## SnGeSi2O8 (P1), +1.2% biaxial strain in the (001) plane
PBEsol results
volume: 15.8 Å³ per atom

## PdCoFe2 (P4/mmm, tetragonal), -1.5% equibiaxial strain in (001)
PBE results
volume: 12.6 Å³ per atom

## ScIn2N3 (Cmc21), -1% uniaxial strain along [001]
MACE-MPA-0 (machine-learned potential) results
volume: 15.6 Å³ per atom

## GaZnS2Cl (P2/m, monoclinic)
optB88-vdW results
volume: 21.0 Å³ per atom

## TiHfSe2Te2 (P3m1, trigonal), -1% equibiaxial strain in (0001)
r2SCAN+D3(BJ) results
volume: 25.8 Å³ per atom

## W4SSe7 (P3m1), +2.4% uniaxial strain along [1-100]
PET-MAD-S 1.6+D3(BJ) (machine-learned potential) results
volume: 20.8 Å³ per atom

## SnPbSr6O2 (P4/mmm, tetragonal), uniaxial strain ε = +1% along [100]
LDA results
volume: 25.8 Å³ per atom

## Al2BiScO6 (R3, rhombohedral), uniaxial strain ε = +1.6% along [0001]
MACE-MPA-0 (machine-learned potential) results
volume: 10.9 Å³ per atom